Simulation summary

When Sc₄N₂S₃ [C2/m] is calculated with r2SCAN meta-GGA, the E_form is -2.15 eV atom⁻¹.
When Be₂B₂O₅ [C2/c] is calculated with r2SCAN meta-GGA, the E_form is -2.70 eV atom⁻¹.
When ordered AuI₀.₅Cl₀.₅ [Cmm2] is calculated with r2SCAN+rVV10, the E_form is -0.16 eV atom⁻¹.
When CoAsTe [Pmn21] is calculated with r2SCAN meta-GGA, the E_form is -0.21 eV atom⁻¹.
When BiSrRb [Pnma] is calculated with r2SCAN meta-GGA, the E_form is -0.88 eV atom⁻¹.
We ran DFT (PBEsol) on Tl₂CaBa₄Sb [I4/mcm] and found that its E_form is -0.58 eV atom⁻¹.
We ran r2SCAN meta-GGA on Al₂Ge₂O₇ [C2/c] and found that its E_form is -2.48 eV atom⁻¹.
We ran r2SCAN meta-GGA on In₂Zn₂YbCa [P3̄m1] and found that its E_form is -0.47 eV atom⁻¹.
We ran r2SCAN meta-GGA on KMnNi2P2 [P-3m1] and found that its E_form is -0.57 eV atom⁻¹.
We ran DFT (PBE) on TlAgTh [P6₃mc] and found that its E_form is -0.16 eV atom⁻¹.
When BiNaP₂S₆ [R3] is calculated with r2SCAN+rVV10, the E_form is -0.57 eV atom⁻¹.
When P2BrCl7 [P21] is calculated with r2SCAN+D4, the E_form is -0.75 eV atom⁻¹.
We ran DFT (PBE) on MnBaSbF [R3̄m] and found that its E_form is -1.62 eV atom⁻¹.
We ran r2SCAN meta-GGA on BaNi5Si3 [Cmcm] and found that its E_form is -0.53 eV atom⁻¹.
We ran DFT (PBE) on Re3S3ICl2 [P-1] and found that its E_form is -0.61 eV atom⁻¹.
When Al₂RuMn₂ [I4/mmm] is calculated with r2SCAN meta-GGA, the E_form is -0.45 eV atom⁻¹.